Simulation summary

[DFT-r2SCAN] Ta4Nb3 in R-3m: bulk modulus = 191 GPa